formula, space group, system, theory, remark, result
ferroelectric orthorhombic HfO2, -, "Mg_Hf–v_O center, most stable geometry for each charge state", r2SCAN, not checked against measurements, "defect relaxation volume for q = 0 0.2 Å3; slope of the defect formation energy versus biaxial strain in the (001) plane (tensile positive) for charge state 0 62 meV/%; dE_f/dε (uniaxial stress ∥ [100], tensile ε > 0, q = 0) 33 meV/%"
3C-SiC, F-43m, "v_C–H_i center, most stable geometry for each charge state", HSE06, not checked against measurements, "Ω_rel for q = +1 with EF at the valence-band maximum 0.8 Å3; relaxation volume (charge state +1, electron reservoir at the CBM) 0.4 Å3; (dE_f/dε_∥)_min over orientations, (001) biaxial strain, tension positive, q = +1, EF = E_VBM -111 meV/%; maximum dE_f/dε over defect orientations for biaxial tensile strain in the (001) plane, q = +1, EF at the VBM 175 meV/%; rate of change of the formation energy with uniaxial-stress tensile strain along [110], q = +1, Fermi energy at the valence band edge, lowest value over orientations -59 meV/%; strain coefficient of the formation energy (tension positive) for uniaxial loading along [110] with free lateral relaxation, most positive over orientations, charge +1, Fermi level at EV 124 meV/%"
diamond cubic Si, Fd-3m, "Re on Si's site, in its lowest form at each charge", HSE06, -, "Ω_rel for q = +1 with EF at the valence-band maximum 3.4 Å3; relaxation volume (charge state +1, electron reservoir at the CBM) 0.6 Å3; strain derivative of the defect formation energy, dE_f/dε, for biaxial tension in the (001) plane, q = +1, EF at the VBM -26 meV/%; formation energy change per unit tensile strain under [110] uniaxial stress, q = +1, EF at the valence band maximum -12 meV/%"